Computed values

DFT (r2SCAN) run on Si at the Σ17 (410)[001] symmetric tilt grain boundary in fcc Cu, substituting for Cu 1.1 Å from the boundary plane, one solute atom per 0.79 nm² (remark: this method missed its lab check) finished: ΔE_seg (bulk Cu substitutional reference, negative = exothermic segregation) = -0.33 eV